DFT results

formula, space group, method, result
tetragonal YIr4Zn8, I4/mmm, r²SCAN, Vzz(Ir) -28.5 ×10²¹ V/m²; EFG asymmetry (Ir) 0.06; abs(CQ) for Ir 562 MHz; frequency of the uppermost Ir NQR line 281 MHz
tetragonal MnPt5Si, P4/mmm, r²SCAN, Vzz(Si) 0.53 ×10²¹ V/m²
La2MnPt6B, R-3m, r²SCAN, Vzz(Pt) -23.6 ×10²¹ V/m²; EFG asymmetry (Pt) 0.27
monoclinic Na4HgSe3, Cc, r2SCAN+rVV10, Vzz(Hg) 58.9 ×10²¹ V/m²; EFG asymmetry (Hg) 0.29; abs(CQ) for Hg 551 MHz; frequency of the uppermost Hg NQR line 279 MHz
trigonal Co2RuIr2, P-3m1, r²SCAN, Vzz(Ru) 0.51 ×10²¹ V/m²
monoclinic Sr8Ag2Zn, C2/m, r²SCAN, Vzz(Ag) -1.54 ×10²¹ V/m²; EFG asymmetry (Ag) 0.34; Vzz(Zn) -0.99 ×10²¹ V/m²; EFG asymmetry (Zn) 0.79; abs(CQ) for Zn 2.91 MHz; frequency of the uppermost Zn NQR line 0.795 MHz
orthorhombic Sc3Au2Ga3, Cmcm, r²SCAN, Vzz(Au) 20.4 ×10²¹ V/m²; EFG asymmetry (Au) 0.06; abs(CQ) for Au 270 MHz; frequency of the uppermost Au NQR line 135 MHz
tetragonal MgAuZn, I4mm, r²SCAN, Vzz(Au) -15.7 ×10²¹ V/m²; EFG asymmetry (Au) 0.00
hexagonal Sc3Ir2PdAl3, P-62m, r²SCAN, Vzz(Ir) 26.4 ×10²¹ V/m²; EFG asymmetry (Ir) 0.00
Rb3Sr3IrO8, R-3m, r²SCAN, Vzz(Ir) -1.57 ×10²¹ V/m²; EFG asymmetry (Ir) 0.00; abs(CQ) for Ir 30.9 MHz; frequency of the uppermost Ir NQR line 15.4 MHz
YIr6Ge3Si, P-6m2, r²SCAN, Vzz(Si) 0.84 ×10²¹ V/m²
tetragonal HfRhPt2, P4/mmm, r²SCAN, Vzz(Pt) -7.07 ×10²¹ V/m²; EFG asymmetry (Pt) 0.25
orthorhombic Fe2Pd2Pt, Immm, r²SCAN, Vzz(Pt) 8.18 ×10²¹ V/m²; EFG asymmetry (Pt) 0.68
MgPtIn2, Cmcm, r²SCAN, Vzz(Pt) -9.23 ×10²¹ V/m²; EFG asymmetry (Pt) 0.08
triclinic BaAuF6, P-1, r²SCAN, Vzz(Au) -24.7 ×10²¹ V/m²; EFG asymmetry (Au) 0.12
rhombohedral Ti5Pt2C3, R-3m, r²SCAN, Vzz(Pt) 7.97 ×10²¹ V/m²; EFG asymmetry (Pt) 0.00
orthorhombic La2PdPt, Amm2, r²SCAN, Vzz(Pt) 13.1 ×10²¹ V/m²; EFG asymmetry (Pt) 0.50
La2TiAu3Al4, P-4m2, r²SCAN, Vzz(La) -6.10 ×10²¹ V/m²
tetragonal La4AuAl3, P4/mmm, r²SCAN, Vzz(Au) -4.19 ×10²¹ V/m²; EFG asymmetry (Au) 0.00; abs(CQ) for Au 55.4 MHz; frequency of the uppermost Au NQR line 27.7 MHz
orthorhombic Mg2Ir, Cmcm, r²SCAN, Vzz(Ir) -19.1 ×10²¹ V/m²; EFG asymmetry (Ir) 0.06; abs(CQ) for Ir 377 MHz; frequency of the uppermost Ir NQR line 189 MHz
monoclinic NiPd6Au2, C2/m, r²SCAN, Vzz(Ni) 1.79 ×10²¹ V/m²; abs(CQ) for Ni 7.02 MHz; frequency of the uppermost Ni NQR line 3.55 MHz; Vzz(Au) 1.51 ×10²¹ V/m²; EFG asymmetry (Au) 0.57
SrCa3Zn, P21/m, r²SCAN, Vzz(Sr) -2.29 ×10²¹ V/m²; EFG asymmetry (Sr) 0.38; abs(CQ) for Sr 16.9 MHz; frequency of the uppermost Sr NQR line 2.79 MHz; Vzz(Zn) 2.35 ×10²¹ V/m²; EFG asymmetry (Zn) 0.95
AuZn8Ga2, C2/m, r²SCAN, Vzz(Au) 9.90 ×10²¹ V/m²; EFG asymmetry (Au) 0.34; abs(CQ) for Au 131 MHz; frequency of the uppermost Au NQR line 66.7 MHz
triclinic RbAg2IrCl8, P-1, r2SCAN+rVV10, Vzz(Ir) -12.5 ×10²¹ V/m²; EFG asymmetry (Ir) 0.55; abs(CQ) for Ir 248 MHz; frequency of the uppermost Ir NQR line 130 MHz
Ca2PtCu, P21/m, r²SCAN, Vzz(Pt) 12.9 ×10²¹ V/m²; EFG asymmetry (Pt) 0.30
trigonal MgZrAu2Zn2, P-3m1, r²SCAN, Vzz(Au) 31.1 ×10²¹ V/m²; EFG asymmetry (Au) 0.00; abs(CQ) for Au 412 MHz; frequency of the uppermost Au NQR line 206 MHz
orthorhombic Ni5AuAl6, Cmmm, r²SCAN, Vzz(Au) -2.19 ×10²¹ V/m²; EFG asymmetry (Au) 0.50; abs(CQ) for Au 29.0 MHz; frequency of the uppermost Au NQR line 15.1 MHz
monoclinic Rb2AuF6, C2/m, r²SCAN, Vzz(Au) -25.8 ×10²¹ V/m²; EFG asymmetry (Au) 0.08
cubic Ba2Au6ZnSi, Fm-3m, r²SCAN, Vzz(Au) -31.5 ×10²¹ V/m²; EFG asymmetry (Au) 0.00; abs(CQ) for Au 417 MHz; frequency of the uppermost Au NQR line 208 MHz
tetragonal HfCo2Au, P4/mmm, r²SCAN, Vzz(Hf) 0.80 ×10²¹ V/m²; abs(CQ) for Hf 65.0 MHz; frequency of the uppermost Hf NQR line 13.9 MHz; EFG asymmetry (Co) 0.27
monoclinic ordered Cs3AuI0.5Cl1.5, C2/m, r2SCAN+rVV10, Vzz(Au) 1.73 ×10²¹ V/m²; EFG asymmetry (Au) 0.37; abs(CQ) for Au 22.9 MHz; frequency of the uppermost Au NQR line 11.7 MHz
orthorhombic SrCaAuSi3, Fmmm, r²SCAN, Vzz(Au) 39.5 ×10²¹ V/m²; EFG asymmetry (Au) 0.04; abs(CQ) for Au 523 MHz; frequency of the uppermost Au NQR line 262 MHz